Calculated properties

Compound; System; Method; Remark; Barrier height ΔE‡ above the adsorbed pre-reaction complex [eV]; Saddle-point energy relative to the separated-reactant asymptote [eV]; Backward barrier from the surface-bound products [eV]
OH/NH-terminated β-Si3N4(0001) (6.0 OH/nm², 6.0 NH/nm²); "etch step (*N)SiF3 + H2O(g) → *NH + SiF3(OH)(g) (H2O breaking the last Si-N back bond; once the site has reacted with 2 HF), 1.50 nm² cell"; r2SCAN+rVV10; "this method missed its lab check on barriers; the surface is metastable, as it has a lower form"; 1.44; 0.81; 1.96